Calculated properties

compound & system & functional & remark & result \\
\hline
the reaction CCHCHCHC* + O* → CCHCCHC* + OH* on Co(0001) & - & harmonic transition-state theory on RPBE//rev-vdW-DF2 & - & log10 of the forward rate constant in s⁻¹ at 200 °C, per site at unit coverages -9.3; log10 of the forward rate constant in s⁻¹ at 300 °C, per site at unit coverages -5.5; log10 of the forward rate constant in s⁻¹ at 400 °C, per site at unit coverages -2.8; log10 of the reverse rate constant in s⁻¹ at 300 °C, per site at unit coverages 5.2 \\
otherwise unpassivated Si(001)-(2×1) & reaction C2H5* → H* + C2H4(g) (β-hydride elimination; the group's β H atom goes to a surface Si atom that is two bonds from its site) at the two atoms of one dimer (Si-C2H5 and Si-H), 2.36 nm² cell & r2SCAN+rVV10 & - & zero-point energy difference between transition state and initial state -0.18 eV \\
added Cu atom in organosilicate glass (SiCOH), methyl-to-silicon ratio 2:3 & charge +2, mean over cells' lowest sites & DFT (r2SCAN) & this method missed its lab check; the glass is a bond-switching model & minimum interatomic distance to Cu 1.94 Å \\
F adsorbed on free-standing monolayer 1T-SnS$_{2}$ & - & rev-vdW-DF2 & the same atoms are lower as another defect; not checked against measurements & neutral defect formation energy referenced to F$_{2}$ gas -0.78 eV \\
gaseous Ta(NtBu)(NMe2)3 & name: (tert-butylimido)tris(dimethylamido)tantalum & binary-encounter-Bethe (BEB) theory on Hartree-Fock orbitals with an ωB97M-V threshold & not checked against measurements; Hartree-Fock's electronic state may differ from DFT's & σ$_{max}$ (total electron-impact ionization) 40.2 Å²; incident electron energy at maximum ionization cross section 76 eV \\
gaseous WCl3(NH2) & name: amidotrichlorotungsten & ωB97M-V//ωB97X-D3(BJ) & - & W 5d character of the excess-electron orbital in the relaxed anion 71 %; Cl 3p character of the excess-electron orbital in the relaxed anion 24 %; root-mean-square radius of the excess electron's orbital at the optimized anion geometry 1.7 Å \\
splitting of Co(CH$_{2}$CHCH$_{2}$)(CO)$_{3}$* into Co(CO)$_{3}$* and CH$_{2}$CHCH$_{2}$* on the CoSi$_{2}$(111) surface with silicon as the outermost layer & - & RPBE//rev-vdW-DF2 & DFT didn't follow the whole path & saddle-point energy with respect to the gaseous reactant 1.37 eV \\
amorphous Al$_{2}$O$_{3}$ network & reaction Al-O + H2O → Al-OH + H-O of one molecule with one Al-O bond, at one 1.83 Å bond picked for a low transition state and for a low product, with the attacked Al bonded to 5 O, and the leaving O to 3 Al at angles of 118° and 148° to the bond & r2SCAN+rVV10 & barely checked against measurements; a learned potential made the glass; other bonds change too; probably about 0.2 eV too low, to judge by coupled cluster on molecules; the search is unsure in glasses with a metal & activation energy relative to the molecule's lowest-energy state next to the bond 0.11 eV \\